First-principles data

DFT (PBEsol) run on Mo at the fcc Rh Σ7 (321)[-111] symmetric tilt GB, 1 solute atom per 0.81 nm² (remark: the same calculation in r2SCAN missed its lab check) finished: segregation energy from a substitutional site in bulk Rh (negative if bound) (most stable site) = -0.02 eV